Computed values

a shorted capacitor of wurtzite Al0.67Sc0.33N (0001) between Pt(111) electrodes, 8 cation planes thick, ordered alloy with zigzag chains of the rarer cation, fcc Pt strained to fit the film, abrupt single-domain model, polarized from bottom to top, with one N moved from the film's outermost layer into the electrode at the bottom interface, one per 55 Å², neutral cell, planes counted from the interface that the polarization points away from
functional: r2SCAN+rVV10
remark: not checked against measurements; an electrode reconstructed
polar cation–anion off-centring along the film normal in cation layer 7: 0.51 Å
polar cation–anion off-centring along the film normal in cation layer 8: 0.56 Å